DFT results

crystal; symmetry; case; functional; remark; result; lab value
platinum tin sulfide PtSnS; Pca21, #29; temperature: 300; r2SCAN meta-GGA; -; "lattice thermal conductivity in its best direction at 300 K by the Boltzmann equation in r2SCAN 15.07 W/(m K); mean lattice thermal conductivity with one isotope of each element at 300 K by the Boltzmann equation in r2SCAN 13.86 W/(m K); share of the heat-carrying phonons' scattering that is by four-phonon collisions at 300 K by the Boltzmann equation in r2SCAN 4.9 %; free path beyond which half of the heat is carried at 300 K by the Boltzmann equation in r2SCAN 119.2 nm; lattice thermal conductivity along a at 300 K by the Boltzmann equation in r2SCAN 13.44 W/(m K); lattice thermal conductivity along b at 300 K by the Boltzmann equation in r2SCAN 11.50 W/(m K)"; -
NaGeB3; R-3m, #166; temperature: 300; r2SCAN meta-GGA; -; "lattice thermal conductivity in its best direction at 300 K by the Boltzmann equation in r2SCAN 15.29 W/(m K); mean lattice thermal conductivity with one isotope of each element at 300 K by the Boltzmann equation in r2SCAN 14.45 W/(m K); share of the heat-carrying phonons' scattering that is by four-phonon collisions at 300 K by the Boltzmann equation in r2SCAN 18.7 %; free path beyond which half of the heat is carried at 300 K by the Boltzmann equation in r2SCAN 53.4 nm; lattice thermal conductivity along a at 300 K by the Boltzmann equation in r2SCAN 15.29 W/(m K); lattice thermal conductivity along b at 300 K by the Boltzmann equation in r2SCAN 15.29 W/(m K)"; -
SrLaAlO4 (SLAO); P21/c, #14; temperature: 300; r2SCAN meta-GGA; -; "lattice thermal conductivity in its best direction at 300 K by the Boltzmann equation in r2SCAN 2.94 W/(m K); mean lattice thermal conductivity with one isotope of each element at 300 K by the Boltzmann equation in r2SCAN 2.53 W/(m K); share of the heat-carrying phonons' scattering that is by four-phonon collisions at 300 K by the Boltzmann equation in r2SCAN 6.6 %; free path beyond which half of the heat is carried at 300 K by the Boltzmann equation in r2SCAN 22.1 nm; lattice thermal conductivity along a at 300 K by the Boltzmann equation in r2SCAN 2.33 W/(m K); lattice thermal conductivity along b at 300 K by the Boltzmann equation in r2SCAN 2.94 W/(m K)"; SrLaAlO4 (I4/mmm): thermal conductivity = 6.1 W/(m K) (single crystal, Yb-doped laser crystal)
Cs3InSb2; C2/m; temperature: 300; r2SCAN+rVV10; -; "lattice thermal conductivity in its best direction at 300 K by the Boltzmann equation in r2SCAN 0.44 W/(m K); mean lattice thermal conductivity with one isotope of each element at 300 K by the Boltzmann equation in r2SCAN 0.30 W/(m K); share of the heat-carrying phonons' scattering that is by four-phonon collisions at 300 K by the Boltzmann equation in r2SCAN 14.0 %; free path beyond which half of the heat is carried at 300 K by the Boltzmann equation in r2SCAN 8.5 nm; lattice thermal conductivity along a at 300 K by the Boltzmann equation in r2SCAN 0.23 W/(m K); lattice thermal conductivity along b at 300 K by the Boltzmann equation in r2SCAN 0.44 W/(m K)"; -
Th2CdP2O2; P-4m2, #115; temperature: 300; r2SCAN meta-GGA; -; "lattice thermal conductivity in its best direction at 300 K by the Boltzmann equation in r2SCAN 8.83 W/(m K); mean lattice thermal conductivity with one isotope of each element at 300 K by the Boltzmann equation in r2SCAN 7.33 W/(m K); share of the heat-carrying phonons' scattering that is by four-phonon collisions at 300 K by the Boltzmann equation in r2SCAN 4.6 %; free path beyond which half of the heat is carried at 300 K by the Boltzmann equation in r2SCAN 54.4 nm; lattice thermal conductivity along a at 300 K by the Boltzmann equation in r2SCAN 8.83 W/(m K); lattice thermal conductivity along b at 300 K by the Boltzmann equation in r2SCAN 8.83 W/(m K)"; -
ordered Sn0.875Ge0.125O2; Immm, #71; -; r2SCAN meta-GGA; -; lattice thermal conductivity in its best direction at 300 K by the Boltzmann equation in r2SCAN 28.99 W/(m K); -
ordered Hg0.5Zn0.5Se; I-42d, #122; -; r2SCAN meta-GGA; -; lattice thermal conductivity in its best direction at 300 K by the Boltzmann equation in r2SCAN 1.15 W/(m K); -
ordered BeGe0.5Si0.5N2; I-4, #82; temperature: 300; r2SCAN meta-GGA; -; "lattice thermal conductivity in its best direction at 300 K by the Boltzmann equation in r2SCAN 109.46 W/(m K); mean lattice thermal conductivity with one isotope of each element at 300 K by the Boltzmann equation in r2SCAN 111.95 W/(m K); share of the heat-carrying phonons' scattering that is by four-phonon collisions at 300 K by the Boltzmann equation in r2SCAN 1.3 %; free path beyond which half of the heat is carried at 300 K by the Boltzmann equation in r2SCAN 248.8 nm; lattice thermal conductivity along a at 300 K by the Boltzmann equation in r2SCAN 89.44 W/(m K); lattice thermal conductivity along b at 300 K by the Boltzmann equation in r2SCAN 89.44 W/(m K)"; -
AuAsTe; C2/c; temperature: 300; r2SCAN+rVV10; -; "lattice thermal conductivity in its best direction at 300 K by the Boltzmann equation in r2SCAN 4.89 W/(m K); mean lattice thermal conductivity with one isotope of each element at 300 K by the Boltzmann equation in r2SCAN 3.69 W/(m K); share of the heat-carrying phonons' scattering that is by four-phonon collisions at 300 K by the Boltzmann equation in r2SCAN 8.7 %; free path beyond which half of the heat is carried at 300 K by the Boltzmann equation in r2SCAN 42.8 nm; lattice thermal conductivity along a at 300 K by the Boltzmann equation in r2SCAN 4.56 W/(m K); lattice thermal conductivity along b at 300 K by the Boltzmann equation in r2SCAN 1.88 W/(m K)"; -
ZnSi7P2; I-4m2, #119; temperature: 300, grain: 20; r2SCAN meta-GGA; -; "lattice thermal conductivity in its best direction at 300 K by the Boltzmann equation in r2SCAN 48.69 W/(m K); mean lattice thermal conductivity with one isotope of each element at 300 K by the Boltzmann equation in r2SCAN 41.61 W/(m K); share of the heat-carrying phonons' scattering that is by four-phonon collisions at 300 K by the Boltzmann equation in r2SCAN 6.7 %; free path beyond which half of the heat is carried at 300 K by the Boltzmann equation in r2SCAN 244.7 nm; lattice thermal conductivity along a at 300 K by the Boltzmann equation in r2SCAN 48.69 W/(m K); lattice thermal conductivity along b at 300 K by the Boltzmann equation in r2SCAN 48.69 W/(m K)"; -
LuScO3 (lutetium scandate); P63cm, #185; -; r2SCAN meta-GGA; -; lattice thermal conductivity in its best direction at 300 K by the Boltzmann equation in r2SCAN 9.50 W/(m K); -
AlAsO4 (aluminium arsenate); Cmmm, #65; temperature: 300; r2SCAN meta-GGA; -; "lattice thermal conductivity in its best direction at 300 K by the Boltzmann equation in r2SCAN 69.10 W/(m K); mean lattice thermal conductivity with one isotope of each element at 300 K by the Boltzmann equation in r2SCAN 49.08 W/(m K); share of the heat-carrying phonons' scattering that is by four-phonon collisions at 300 K by the Boltzmann equation in r2SCAN 3.3 %; free path beyond which half of the heat is carried at 300 K by the Boltzmann equation in r2SCAN 67.4 nm; lattice thermal conductivity along a at 300 K by the Boltzmann equation in r2SCAN 25.72 W/(m K); lattice thermal conductivity along b at 300 K by the Boltzmann equation in r2SCAN 52.12 W/(m K)"; -
BeAl2SiN4; I-42m, #121; temperature: 300, grain: 20; r2SCAN meta-GGA; -; "lattice thermal conductivity in its best direction at 300 K by the Boltzmann equation in r2SCAN 118.95 W/(m K); mean lattice thermal conductivity with one isotope of each element at 300 K by the Boltzmann equation in r2SCAN 108.50 W/(m K); share of the heat-carrying phonons' scattering that is by four-phonon collisions at 300 K by the Boltzmann equation in r2SCAN 2.0 %; free path beyond which half of the heat is carried at 300 K by the Boltzmann equation in r2SCAN 125.4 nm; lattice thermal conductivity along a at 300 K by the Boltzmann equation in r2SCAN 101.61 W/(m K); lattice thermal conductivity along b at 300 K by the Boltzmann equation in r2SCAN 101.61 W/(m K)"; -
CeCmO4; P4/mmm, #123; temperature: 300; r2SCAN meta-GGA; without scattering by spins; "lattice thermal conductivity in its best direction at 300 K by the Boltzmann equation in r2SCAN 11.73 W/(m K); mean lattice thermal conductivity with one isotope of each element at 300 K by the Boltzmann equation in r2SCAN 11.55 W/(m K); lattice thermal conductivity along a at 300 K by the Boltzmann equation in r2SCAN 11.73 W/(m K); lattice thermal conductivity along b at 300 K by the Boltzmann equation in r2SCAN 11.73 W/(m K); lattice thermal conductivity along c at 300 K by the Boltzmann equation in r2SCAN 11.16 W/(m K)"; -
rubidium tin telluride Rb2SnTe4; P21/m, #11; -; r2SCAN+rVV10; -; lattice thermal conductivity in its best direction at 300 K by the Boltzmann equation in r2SCAN 0.43 W/(m K); -
titanium platinum silicide TiPtSi; F-43m, #216; temperature: 300; r2SCAN meta-GGA; -; "lattice thermal conductivity in its best direction at 300 K by the Boltzmann equation in r2SCAN 28.94 W/(m K); mean lattice thermal conductivity with one isotope of each element at 300 K by the Boltzmann equation in r2SCAN 30.33 W/(m K); share of the heat-carrying phonons' scattering that is by four-phonon collisions at 300 K by the Boltzmann equation in r2SCAN 3.0 %; free path beyond which half of the heat is carried at 300 K by the Boltzmann equation in r2SCAN 106.7 nm; lattice thermal conductivity along a at 300 K by the Boltzmann equation in r2SCAN 28.94 W/(m K); lattice thermal conductivity along b at 300 K by the Boltzmann equation in r2SCAN 28.94 W/(m K)"; -
KAl3GeSb2; Pnnm; temperature: 300; r2SCAN meta-GGA; -; "lattice thermal conductivity in its best direction at 300 K by the Boltzmann equation in r2SCAN 8.53 W/(m K); mean lattice thermal conductivity with one isotope of each element at 300 K by the Boltzmann equation in r2SCAN 5.59 W/(m K); share of the heat-carrying phonons' scattering that is by four-phonon collisions at 300 K by the Boltzmann equation in r2SCAN 12.8 %; free path beyond which half of the heat is carried at 300 K by the Boltzmann equation in r2SCAN 47.7 nm; lattice thermal conductivity along a at 300 K by the Boltzmann equation in r2SCAN 5.12 W/(m K); lattice thermal conductivity along b at 300 K by the Boltzmann equation in r2SCAN 2.61 W/(m K)"; -
CsKIn2Sb8; P2; temperature: 300; r2SCAN+rVV10; -; "lattice thermal conductivity in its best direction at 300 K by the Boltzmann equation in r2SCAN 0.81 W/(m K); mean lattice thermal conductivity with one isotope of each element at 300 K by the Boltzmann equation in r2SCAN 0.50 W/(m K); share of the heat-carrying phonons' scattering that is by four-phonon collisions at 300 K by the Boltzmann equation in r2SCAN 22.0 %; free path beyond which half of the heat is carried at 300 K by the Boltzmann equation in r2SCAN 22.1 nm; lattice thermal conductivity along a at 300 K by the Boltzmann equation in r2SCAN 0.81 W/(m K); lattice thermal conductivity along b at 300 K by the Boltzmann equation in r2SCAN 0.47 W/(m K)"; -
Mg2SiO4 (magnesium orthosilicate); Fd-3m, #227; temperature: 300; r2SCAN meta-GGA; -; "lattice thermal conductivity in its best direction at 300 K by the Boltzmann equation in r2SCAN 33.34 W/(m K); mean lattice thermal conductivity with one isotope of each element at 300 K by the Boltzmann equation in r2SCAN 34.60 W/(m K); share of the heat-carrying phonons' scattering that is by four-phonon collisions at 300 K by the Boltzmann equation in r2SCAN 3.5 %; free path beyond which half of the heat is carried at 300 K by the Boltzmann equation in r2SCAN 61.7 nm; lattice thermal conductivity along a at 300 K by the Boltzmann equation in r2SCAN 33.34 W/(m K); lattice thermal conductivity along b at 300 K by the Boltzmann equation in r2SCAN 33.34 W/(m K)"; Mg2SiO4 (forsterite, Pnma): thermal conductivity = 3.3 W/(m K) (ceramic)
VF2 (vanadium(II) fluoride); Pa-3, #205; temperature: 300; r2SCAN meta-GGA; without scattering by spins; "lattice thermal conductivity in its best direction at 300 K by the Boltzmann equation in r2SCAN 14.91 W/(m K); mean lattice thermal conductivity with one isotope of each element at 300 K by the Boltzmann equation in r2SCAN 14.91 W/(m K); lattice thermal conductivity along a at 300 K by the Boltzmann equation in r2SCAN 14.91 W/(m K); lattice thermal conductivity along b at 300 K by the Boltzmann equation in r2SCAN 14.91 W/(m K); lattice thermal conductivity along c at 300 K by the Boltzmann equation in r2SCAN 14.91 W/(m K)"; -
delafossite CuGaO2; R-3m; temperature: 300; r2SCAN meta-GGA; -; "lattice thermal conductivity in its best direction at 300 K by the Boltzmann equation in r2SCAN 42.15 W/(m K); mean lattice thermal conductivity with one isotope of each element at 300 K by the Boltzmann equation in r2SCAN 30.03 W/(m K); share of the heat-carrying phonons' scattering that is by four-phonon collisions at 300 K by the Boltzmann equation in r2SCAN 15.0 %; free path beyond which half of the heat is carried at 300 K by the Boltzmann equation in r2SCAN 121.6 nm; lattice thermal conductivity along a at 300 K by the Boltzmann equation in r2SCAN 23.17 W/(m K); lattice thermal conductivity along b at 300 K by the Boltzmann equation in r2SCAN 23.17 W/(m K)"; -
CaTiTeO6; P312, #149; temperature: 300; r2SCAN meta-GGA; -; "lattice thermal conductivity in its best direction at 300 K by the Boltzmann equation in r2SCAN 8.41 W/(m K); mean lattice thermal conductivity with one isotope of each element at 300 K by the Boltzmann equation in r2SCAN 7.16 W/(m K); share of the heat-carrying phonons' scattering that is by four-phonon collisions at 300 K by the Boltzmann equation in r2SCAN 4.2 %; free path beyond which half of the heat is carried at 300 K by the Boltzmann equation in r2SCAN 29.6 nm; lattice thermal conductivity along a at 300 K by the Boltzmann equation in r2SCAN 8.41 W/(m K); lattice thermal conductivity along b at 300 K by the Boltzmann equation in r2SCAN 8.41 W/(m K)"; -
CdSi7P2; I-4m2, #119; temperature: 300; r2SCAN+rVV10; -; "lattice thermal conductivity in its best direction at 300 K by the Boltzmann equation in r2SCAN 29.18 W/(m K); mean lattice thermal conductivity with one isotope of each element at 300 K by the Boltzmann equation in r2SCAN 23.53 W/(m K); share of the heat-carrying phonons' scattering that is by four-phonon collisions at 300 K by the Boltzmann equation in r2SCAN 10.7 %; free path beyond which half of the heat is carried at 300 K by the Boltzmann equation in r2SCAN 65.3 nm; lattice thermal conductivity along a at 300 K by the Boltzmann equation in r2SCAN 29.18 W/(m K); lattice thermal conductivity along b at 300 K by the Boltzmann equation in r2SCAN 29.18 W/(m K)"; -
magnesium cadmium arsenide Mg2CdAs2; Ibca, #73; -; r2SCAN meta-GGA; -; lattice thermal conductivity in its best direction at 300 K by the Boltzmann equation in r2SCAN 1.86 W/(m K); -
Ag3NSeO3; R3c, #161; -; r2SCAN meta-GGA; -; "lattice thermal conductivity in its best direction at 300 K by the Boltzmann equation in r2SCAN 0.91 W/(m K); mean lattice thermal conductivity with one isotope of each element at 300 K by the Boltzmann equation in r2SCAN 0.86 W/(m K); share of the heat-carrying phonons' scattering that is by four-phonon collisions at 300 K by the Boltzmann equation in r2SCAN 26.0 %; free path beyond which half of the heat is carried at 300 K by the Boltzmann equation in r2SCAN 3.2 nm; lattice thermal conductivity along a at 300 K by the Boltzmann equation in r2SCAN 0.83 W/(m K); lattice thermal conductivity along b at 300 K by the Boltzmann equation in r2SCAN 0.83 W/(m K)"; -
beryllium hafnium selenide BeHfSe2; P63mc, #186; temperature: 300; r2SCAN+rVV10; -; "lattice thermal conductivity in its best direction at 300 K by the Boltzmann equation in r2SCAN 26.37 W/(m K); mean lattice thermal conductivity with one isotope of each element at 300 K by the Boltzmann equation in r2SCAN 24.42 W/(m K); share of the heat-carrying phonons' scattering that is by four-phonon collisions at 300 K by the Boltzmann equation in r2SCAN 4.1 %; free path beyond which half of the heat is carried at 300 K by the Boltzmann equation in r2SCAN 136.9 nm; lattice thermal conductivity along a at 300 K by the Boltzmann equation in r2SCAN 26.37 W/(m K); lattice thermal conductivity along b at 300 K by the Boltzmann equation in r2SCAN 26.37 W/(m K)"; -
Al2TeSe4; I4/m, #87; temperature: 300; r2SCAN+rVV10; -; "lattice thermal conductivity in its best direction at 300 K by the Boltzmann equation in r2SCAN 6.47 W/(m K); mean lattice thermal conductivity with one isotope of each element at 300 K by the Boltzmann equation in r2SCAN 5.13 W/(m K); share of the heat-carrying phonons' scattering that is by four-phonon collisions at 300 K by the Boltzmann equation in r2SCAN 7.0 %; free path beyond which half of the heat is carried at 300 K by the Boltzmann equation in r2SCAN 54.2 nm; lattice thermal conductivity along a at 300 K by the Boltzmann equation in r2SCAN 4.27 W/(m K); lattice thermal conductivity along b at 300 K by the Boltzmann equation in r2SCAN 4.27 W/(m K)"; -
Lu2O2Se (lutetium oxyselenide); P-3m1, #164; temperature: 300; r2SCAN+rVV10; -; "lattice thermal conductivity in its best direction at 300 K by the Boltzmann equation in r2SCAN 18.37 W/(m K); mean lattice thermal conductivity with one isotope of each element at 300 K by the Boltzmann equation in r2SCAN 16.42 W/(m K); share of the heat-carrying phonons' scattering that is by four-phonon collisions at 300 K by the Boltzmann equation in r2SCAN 5.9 %; free path beyond which half of the heat is carried at 300 K by the Boltzmann equation in r2SCAN 42.6 nm; lattice thermal conductivity along a at 300 K by the Boltzmann equation in r2SCAN 18.37 W/(m K); lattice thermal conductivity along b at 300 K by the Boltzmann equation in r2SCAN 18.37 W/(m K)"; -
orthorhombic stannous tungstate; -; -; r2SCAN meta-GGA; -; lattice thermal conductivity in its best direction at 300 K by the Boltzmann equation in r2SCAN 1.80 W/(m K); -
AlBO3 (aluminum orthoborate); Cmcm, #63; temperature: 300; r2SCAN meta-GGA; -; "lattice thermal conductivity in its best direction at 300 K by the Boltzmann equation in r2SCAN 50.08 W/(m K); mean lattice thermal conductivity with one isotope of each element at 300 K by the Boltzmann equation in r2SCAN 35.96 W/(m K); share of the heat-carrying phonons' scattering that is by four-phonon collisions at 300 K by the Boltzmann equation in r2SCAN 5.1 %; free path beyond which half of the heat is carried at 300 K by the Boltzmann equation in r2SCAN 39.5 nm; lattice thermal conductivity along a at 300 K by the Boltzmann equation in r2SCAN 50.08 W/(m K); lattice thermal conductivity along b at 300 K by the Boltzmann equation in r2SCAN 30.05 W/(m K)"; -
lanthanum scandium aluminum oxide La3Sc2Al3O12; Ia-3d, #230; temperature: 300; r2SCAN meta-GGA; -; "lattice thermal conductivity in its best direction at 300 K by the Boltzmann equation in r2SCAN 6.98 W/(m K); mean lattice thermal conductivity with one isotope of each element at 300 K by the Boltzmann equation in r2SCAN 7.14 W/(m K); share of the heat-carrying phonons' scattering that is by four-phonon collisions at 300 K by the Boltzmann equation in r2SCAN 3.4 %; free path beyond which half of the heat is carried at 300 K by the Boltzmann equation in r2SCAN 215.3 nm; lattice thermal conductivity along a at 300 K by the Boltzmann equation in r2SCAN 6.98 W/(m K); lattice thermal conductivity along b at 300 K by the Boltzmann equation in r2SCAN 6.98 W/(m K)"; -
ordered Al2Ge0.5Si0.5As2; R3m, #160; temperature: 300; r2SCAN meta-GGA; -; "lattice thermal conductivity in its best direction at 300 K by the Boltzmann equation in r2SCAN 86.58 W/(m K); mean lattice thermal conductivity with one isotope of each element at 300 K by the Boltzmann equation in r2SCAN 86.39 W/(m K); share of the heat-carrying phonons' scattering that is by four-phonon collisions at 300 K by the Boltzmann equation in r2SCAN 15.5 %; free path beyond which half of the heat is carried at 300 K by the Boltzmann equation in r2SCAN 385.6 nm; lattice thermal conductivity along a at 300 K by the Boltzmann equation in r2SCAN 86.58 W/(m K); lattice thermal conductivity along b at 300 K by the Boltzmann equation in r2SCAN 86.58 W/(m K)"; -